formula	symmetry	system	theory	remark	result
NaFeAs2O7	P21/c	-	hybrid DFT (HSE06)	-	net magnetic moment μ 0.00 μ_B/atom
WCu₆₃	Fm3̄m, No. 225	-	DFT (r2SCAN)	-	K0 165 GPa
K2TiSi3O9	R3	-	DFT (r2SCAN)	-	electronic contribution to the dielectric constant from r2SCAN 2.81
MnP-type NiSi	Pnma, No. 62	Bᵢ	DFT (r2SCAN)	-	change in cell volume induced by one extra boron atom 10.2 Å^3; ΔM_tot of the cell on adding one B atom 0.00 μ_B
Ba₃Nb₁₆O₂₃	Cmmm, No. 65	Heᵢ	DFT (r2SCAN)	-	interstitial helium binding energy -1.19 eV; change in cell volume induced by one extra helium atom 3.8 Å^3; ΔM_tot of the cell on adding one He atom 0.00 μ_B
MnTi₇F₂₄	P1̄, No. 2	-	r2SCAN+U	-	enthalpy of formation -3.61 eV per atom
Cu₂MgZrSe₄	I4̄2m, No. 121	-	r2SCAN+rVV10	-	D_calc 4.89 g/cm^3; energy relative to competing phases 135 meV/atom; crystal binding energy relative to isolated atoms 4.25 eV per atom
KLaSiSe₄	P2₁, No. 4	-	DD-r2SCANH with spin-orbit coupling	-	DD-r²SCANH direct–fundamental gap difference Eg,dir − Eg 0.15 eV
Pr₃DyO₆	R3̄, No. 148	-	DFT (r2SCAN)	4f moments left out	net magnetic moment μ 0.00 μ_B/atom
HfZrIr	Pnma, No. 62	(210) facet	DFT (r2SCAN)	-	work function φ 4.03 eV
LiTaPd₆	P4/mmm, No. 123	-	DFT (r2SCAN)	-	enthalpy of formation -0.42 eV per atom
MgInGaO₄	Imma, No. 74	(110) facet	DFT (r2SCAN)	may be polar	specific surface energy 2.04 J/m2
LiMg14AlO16	Pmmm	-	hybrid DFT (HSE06)	-	theoretical electronic band gap 6.41 eV
Ti₆AlSb	Pm3̄, No. 200	(221) facet	DFT-PBEsol	-	specific surface energy 1.94 J/m2
Bi₅Ir₂O₁₂	C2/m, No. 12	compare: mixture	RPBE against the same mixture relaxed again	-	RPBE energy relative to the mixture of competing phases 11 meV/atom
GaAlP2	P-4m2	-	hybrid DFT (HSE06)	-	enthalpy of formation -0.63 eV per atom
Ca₃MgTe₄	R3̄m, No. 166	-	DFT (r2SCAN)	-	enthalpy of formation -1.68 eV per atom
Zr₆O₂N	P3̄1m, No. 162	-	DFT (r2SCAN)	-	shear elastic modulus 102 GPa; elastic modulus 255 GPa
Ca12Bi7Ge12SbO48	R-3	-	r2SCANh	-	enthalpy of formation -2.19 eV per atom
C₄H₁₀N₂S	P2₁/c, No. 14	-	r2SCAN+rVV10	-	D_calc 1.26 g/cm^3; energy relative to competing phases 94 meV/atom; crystal binding energy relative to isolated atoms 4.12 eV per atom
SrCoGe2O6	C2/c	-	hybrid DFT (HSE06)	-	V/N 12.7 Å^3/atom
BiPdS	P2₁3, No. 198	-	r2SCAN+rVV10	-	shear elastic modulus 34 GPa; elastic modulus 91 GPa
Fe₁₅O₁₆	P1, No. 1	-	r2SCAN+U	-	net magnetic moment μ 0.13 μ_B/atom
SmPt₂Zn₃	P6/mmm, No. 191	(101̄0) facet	DFT (r2SCAN)	-	molecular CH₄ adsorption energy (DFT, r2SCAN) -0.18 eV